Computed values

cubic Mo (space group #229), C interstitial (Cᵢ), C at its preferred site, with 6 Mo in its coordination shell by DFT-r2SCAN => Bader charge of C -1.49 e, Bader volume of C 8.8 Å³
bare Si(100), with buckled dimers (p(2×2)), C atom (bonded to 3 H and O; one of 4 alike) of intact adsorbed Ti(OMe)4, coverage 0.85 per nm² by r2SCAN on r2SCAN+rVV10 geometries (remark: less sure, as electrons probably drifted into a level that the hole pulls down) => Bader charge of C (with the core hole, counting its charge) -0.55 e, adsorbate's gain of Bader electrons with the core hole (which overstates the charge transfer) 0.31
surface of dried amorphous SiO₂, with exposed Si atoms under strain and 1.4 free OH per square nanometre, C atom (bonded to 3 H and C; 2.2 Å above the adsorbate-free surface's top heavy atom) of intact adsorbed iPrOH, at a coverage of 0.69/nm² by r2SCAN on r2SCAN+rVV10 geometries (remark: one small patch, and a learned potential made the glass; the surface is metastable, as it has a lower form; at best metastable, as a reacted form is lower) => Bader charge of C (ground state) 0.07 e, Bader charge of C (with the core hole, counting its charge) -1.10 e, adsorbate's gain of Bader electrons with the core hole (which overstates the charge transfer) 0.07
amorphous HfO₂ with 6.7 OH groups/nm², C atom (bonded to 3 H and C) of intact adsorbed BuSH, at a coverage of 0.84/nm² by r2SCAN on r2SCAN+rVV10 geometries (remark: one small patch, and a learned potential made the glass) => Bader charge of C (ground state) -0.05 e, Bader charge of C (with the core hole, counting its charge) -1.12 e, adsorbate's gain of Bader electrons with the core hole (which overstates the charge transfer) 0.06
bare α-Al2O3(0001), C atom (bonded to H, O and 2 C) of intact adsorbed iPrOH, coverage 0.73 per nm² by r2SCAN on r2SCAN+rVV10 geometries => Bader charge of C (ground state) 0.43 e, Bader charge of C (with the core hole, counting its charge) -0.61 e, adsorbate's gain of Bader electrons with the core hole (which overstates the charge transfer) 0.11
adsorbate-free Ru(0001), C atom (bonded to H and 2 C, and to Ru of the surface; C-C 1.44 Å, C-surface Ru 2.59 Å) of intact adsorbed PhSH, at a coverage of 0.99/nm² by r2SCAN on r2SCAN+rVV10 geometries (remark: at best metastable, as a reacted form is lower) => Bader charge of C (ground state) -0.15 e, Bader charge of C (with the core hole, counting its charge) -1.19 e, adsorbate's gain of Bader electrons with the core hole (which overstates the charge transfer) 0.88
bare TiN(100), C atom (bonded to 3 H and Al, and to Ti of the surface) of intact adsorbed AlMe2Cl, coverage 0.86 per nm² by r2SCAN on r2SCAN+rVV10 geometries => Bader charge of C (ground state) -0.79 e, Bader charge of C (with the core hole, counting its charge) -1.42 e, adsorbate's gain of Bader electrons with the core hole (which overstates the charge transfer) 0.34
bare Rh(111), C atom (in C2H5Zn; bonded to 3 H and C) of reacted ZnEt2 (split into C2H5Zn (on Rh) and C2H5 (on Rh)), coverage 1.01 per nm² by r2SCAN on r2SCAN+rVV10 geometries (remark: other products may be lower; the hole is probably overscreened in this small cell; a charge-transfer final state, so the main line may lie higher) => Bader charge of C (with the core hole, counting its charge) -1.10 e, adsorbate's gain of Bader electrons with the core hole (which overstates the charge transfer) 0.57